First-principles data

CuNi2In (space group I-4m2), on the lattice of PtNi2In by r2SCAN -> mean distance to the closest neighbouring atom 2.699 angstrom, average distance from the Cu site to its 12 nearest neighbors 2.705 angstrom
Au8Ag (space group #139), +1% uniaxial strain along [110], other dimensions held by r2SCAN (remark: doubtful: the k-mesh, or the interpolation on it, may be too coarse) -> mean distance to the closest neighbouring atom 2.855 angstrom, distance from gold to the closest atom in its first coordination shell 2.853 angstrom, longest Au–neighbour distance in the first coordination sphere 2.907 angstrom
CoGaGe (space group P4/nmm), +2.4% biaxial strain in the (001) plane, other dimensions held by PBEsol -> mean distance to the closest neighbouring atom 2.478 angstrom, distance from germanium to the closest atom in its first coordination shell 2.461 angstrom, longest Ge–neighbour distance in the first coordination sphere 2.943 angstrom
Bi2Sb2SeTe5 (space group Cm), +3% shear strain between [100] and [010] by r²SCAN+D3(BJ) -> mean distance to the closest neighbouring atom 3.009 angstrom, distance from tellurium to the closest atom in its first coordination shell 2.974 angstrom, longest Te–neighbour distance in the first coordination sphere 3.240 angstrom
Ti4Mn3Fe (space group I4/mmm), +1.6% uniaxial strain along [001], other dimensions held by r2SCAN -> mean distance to the closest neighbouring atom 2.570 angstrom, distance from titanium to the closest atom in its first coordination shell 2.568 angstrom, longest Ti–neighbour distance in the first coordination sphere 2.587 angstrom
W6Ni7 (space group R-3m), +1.5% biaxial strain in the (0001) plane, other dimensions held by r2SCAN -> mean distance to the closest neighbouring atom 2.489 angstrom, distance from nickel to the closest atom in its first coordination shell 2.381 angstrom, longest Ni–neighbour distance in the first coordination sphere 2.896 angstrom
Ba6ZrO8 (space group #225), +6.75% shear strain between [110] and [001] by HSE06 -> mean distance to the closest neighbouring atom 2.431 angstrom, distance from zirconium to the closest atom in its first coordination shell 2.154 angstrom, longest Zr–neighbour distance in the first coordination sphere 2.155 angstrom
MoCr4Al (space group #216), +1.5% uniaxial strain along [110], other dimensions held by r2SCAN -> mean distance to the closest neighbouring atom 2.514 angstrom, distance from aluminum to the closest atom in its first coordination shell 2.787 angstrom, longest Al–neighbour distance in the first coordination sphere 2.939 angstrom